| formula | symmetry | functional | result |
|---|---|---|---|
| Ni5(SeO3)4Br2 | P-1, triclinic | r2SCAN+U | calculated smallest direct band-gap energy E_g,dir 3.33 eV |
| La2CF2 | P-3m1, trigonal | DFT (r2SCAN) | calculated smallest direct band-gap energy E_g,dir 1.04 eV |
| Li6ReO6 | P-1, triclinic | hybrid DFT (HSE06) | calculated smallest direct band-gap energy E_g,dir 1.65 eV |
| Co2Nb2O7 | C2/m | hybrid DFT (HSE06) | calculated smallest direct band-gap energy E_g,dir 3.77 eV |
| C17H15N3O4S | P-1, triclinic | r2SCAN+rVV10 | calculated smallest direct band-gap energy E_g,dir 2.21 eV |
| C18H9BF10N2 | P-1, triclinic | r2SCAN+rVV10 | calculated smallest direct band-gap energy E_g,dir 3.14 eV |
| K2LaPuS4 | P2/m, monoclinic | hybrid DFT (HSE06) | calculated smallest direct band-gap energy E_g,dir 2.28 eV |
| SrAg2P4O12 | P4/nbm, tetragonal | hybrid DFT (HSE06) | calculated smallest direct band-gap energy E_g,dir 4.64 eV; calculated band-gap energy (incl. SOC) 4.57 eV |